DLPNO-CCSD(T)/CBS//B3LYP-D4 plus ωB97M-V/SMD solvation gives the aqueous cleavage of the Si-O bond of SiH3-OSiH3 (a cluster model of hydrogen silsesquioxane) by acid hydrolysis with H3O⁺ (3 additional explicit water molecules, 1 M etchant, associative mechanism) (remark: this method missed its lab check; the change with temperature is unreliable; probably too high, as the hydronium must stay beside the bond) a log₁₀(k_TST/s⁻¹) per bond (80 °C, [etchant] = 1 M) of -0.2 and a log₁₀(k_TST/s⁻¹) per bond (160 °C, [etchant] = 1 M) of 0.6.

r²SCAN+rVV10//rev-vdW-DF2 gives the reaction CoCp2* → Co(cyclo[CCHCHCHCH])(Cp)* + H* on Co(0001) (remark: the same calculation in rev-vdW-DF2 missed its lab check; it probably has a faster way to split) an activation energy (Ea) relative to the adsorbed reactant state of 0.34 eV and an ETS relative to the gas-phase reactant of -0.99 eV.